Simulation summary

Calculations on a Zn atom (bonded to 4 O; to 5 O without the defect; 2.53 Å from the defect) at an O vacancy (charge +2; the missing O was bonded to 1 In, 1 Ga and 1 Zn; nearest metals Ga at 2.1 Å, In at 2.5 Å, Zn at 2.5 Å, In at 3.3 Å and Ga at 3.4 Å) in a-InGaZnO₄ (low density, 4.75 g/cc) with LAK on r2SCAN geometries (remark: such values missed their lab check; a learned potential made the glass) yield a ⁶⁷Zn quadrupole coupling C_Q (eQV_zz/h) of -16.3 MHz.